Formula	Space group	System	Functional	Result
GeSi5N8	I-4	-0.8% biaxial strain in the (001) plane	SevenNet-l3i5 (machine-learned potential)	E_strained − E_unstrained 1.336 meV atom⁻¹; ⟨σ∥⟩ (tension positive) -2.706 GPa
FeCo2Pt	Cm	-1.5% uniaxial strain parallel to [001]	SevenNet-l3i5 (machine-learned potential)	E_strained − E_unstrained 2.570 meV atom⁻¹; applied uniaxial stress (σ > 0 for tension) -4.469 GPa
MgSe2O5 (magnesium diselenite)	C2/c	+2.4% uniaxial strain parallel to [001]	PBEsol	E_strained − E_unstrained 0.688 meV atom⁻¹; applied uniaxial stress (σ > 0 for tension) 0.922 GPa
Hf6TaNbC8	C2/m	ε_biax = -1.5% in the (001) plane	SevenNet-0 (machine-learned potential)	E_strained − E_unstrained 7.770 meV atom⁻¹; ⟨σ∥⟩ (tension positive) -6.898 GPa
Rb2AgInCl6 double perovskite	-	ε_biax = -0.5% in the (001) plane	r2SCAN	E_strained − E_unstrained 0.335 meV atom⁻¹; ⟨σ∥⟩ (tension positive) -0.297 GPa
MnO	R-3m	-3% biaxial strain in the (0001) plane, other dimensions held	PBE	E_strained − E_unstrained 24.24 meV atom⁻¹; ⟨σ∥⟩ (tension positive) -12.55 GPa
GeSiN2O	P21	ε_biax = -1% in the (100) plane	MACE-MPA-0 (machine-learned potential)	E_strained − E_unstrained 1.701 meV atom⁻¹; ⟨σ∥⟩ (tension positive) -2.089 GPa
ordered W0.8Mo0.2	R-3m	ε_biax = -1% in the (0001) plane	PET-OMAD-S (machine-learned potential)	E_strained − E_unstrained 4.361 meV atom⁻¹; ⟨σ∥⟩ (tension positive) -4.503 GPa
Rb2Ni3S4	Fmmm	-1.5% uniaxial strain along [010]	vdW-DF-cx	E_strained − E_unstrained 0.976 meV atom⁻¹; applied uniaxial stress (σ > 0 for tension) -0.996 GPa
SnSi3CGe3	Cm	-1.2% uniaxial strain along [001]	GFN1-xTB (tight binding)	E_strained − E_unstrained 0.924 meV atom⁻¹; applied uniaxial stress (σ > 0 for tension) -1.169 GPa
lanthanum zirconate pyrochlore	-	+1% [111] uniaxial strain, lateral dimensions fixed	PBEsol	E_strained − E_unstrained 1.149 meV atom⁻¹; applied uniaxial stress (σ > 0 for tension) 2.869 GPa
GeBiSbS4	-	2D slab, in-plane strain: +1%, biaxial	MACE-MPA-0 (machine-learned potential)	E_strained − E_unstrained 1.269 meV atom⁻¹; average in-plane stress (tensile positive) 1.029 N/m